DFT results

Q: What does r2SCAN+rVV10 give for Sr3GaP3 [Pnma]?
A: The electron effective mass is 0.38 m₀.

Q: What does r2SCAN+U give for Ba2FeV2O9 [P21/m]?
A: The electron effective mass is 9.20 m₀.

Task: estimate the r²SCAN result for Cu2C5NH4SCl [Pc].
Answer: electron effective mass 2.30 m₀

Q: What does r2SCAN+rVV10 give for C4H7N8NaO3 [P-1]?
A: The electron effective mass is 3.70 m₀.

Q: What does r2SCAN+rVV10 give for Tl2AgPSe4 [I-4]?
A: The electron effective mass is 0.61 m₀.

Task: estimate the r2SCAN+rVV10 result for C8H10CdClN5O2S2 [P21].
Answer: electron effective mass 1.80 m₀

Q: What does r2SCAN+rVV10 give for C6H10N2Na2O10S2Zn [P21/c]?
A: The electron effective mass is 1.50 m₀.

Q: What does r2SCAN+rVV10 give for zirconium diselenide [P63/mmc]?
A: The electron effective mass is 2.10 m₀.

Task: estimate the r2SCAN+U result for Li4MnFeO6 [C2].
Answer: electron effective mass 5.80 m₀

Q: What does r2SCAN+rVV10 give for Sr3Cu2O4Br2 [I4/mmm]?
A: The electron effective mass is 0.96 m₀.

Task: estimate the r2SCAN+rVV10 result for K2CdZrSe4 [P2/m].
Answer: electron effective mass 0.61 m₀

Task: estimate the r2SCAN+rVV10 result for Sr5N2Se2 [C2/m].
Answer: electron effective mass 0.30 m₀

Task: estimate the r²SCAN result for Ba3V4O13 [C2/c].
Answer: electron effective mass 31.00 m₀

Q: What does r²SCAN give for Sr3(SeO3)2Cl2 [C2]?
A: The electron effective mass is 1.70 m₀.

Q: What does r²SCAN give for BiCd2O2(AsO4) [Cmc21]?
A: The electron effective mass is 1.00 m₀.

Q: What does r²SCAN give for barium zincate [P3121]?
A: The electron effective mass is 0.40 m₀.

Task: estimate the r2SCAN+U result for Cd6FeO8 [I4/mmm].
Answer: electron effective mass 1.50 m₀

Task: estimate the r2SCAN+U+rVV10 result for Hg2MnCl6 [C2/m].
Answer: electron effective mass 0.43 m₀

Task: estimate the r2SCAN+rVV10 result for Mg2SiTe4 [I-42m].
Answer: electron effective mass 0.67 m₀

Q: What does r2SCAN+rVV10 give for C7H6ClNO3S [P21/c]?
A: The electron effective mass is 7.50 m₀.

Task: estimate the r²SCAN result for CsLa3F10 [Fm-3m].
Answer: electron effective mass 6.00 m₀

Q: What does r2SCAN+U give for Na3Ca2UO6 [C2/m]?
A: The electron effective mass is 10.00 m₀.

Q: What does r²SCAN give for litidionite (KNaCuSi4O10)?
A: The electron effective mass is 14.00 m₀.

Q: What does r2SCAN+rVV10 give for Al7Te10 [R32]?
A: The electron effective mass is 0.96 m₀.

Q: What does r²SCAN give for LaNb3O9 [P21/m]?
A: The electron effective mass is 1.10 m₀.

Task: estimate the r²SCAN result for LaYTeO6 [P-31c].
Answer: electron effective mass 1.60 m₀

Task: estimate the r²SCAN result for La2MgHfO6 [R-3].
Answer: electron effective mass 3.90 m₀

Q: What does r²SCAN give for Na2Pb(BO3)2 [R-3]?
A: The electron effective mass is 0.68 m₀.

Task: estimate the r²SCAN result for Na3Li2SbO5 [C2/m].
Answer: electron effective mass 0.44 m₀

Task: estimate the r2SCAN+rVV10 result for PmInSnBr6 [P-31c].
Answer: electron effective mass 1.90 m₀

Q: What does r²SCAN give for yttrium borate [Cmcm]?
A: The electron effective mass is 2.10 m₀.

Q: What does r2SCAN+rVV10 give for CsAg2Br3 [Cmcm]?
A: The electron effective mass is 0.36 m₀.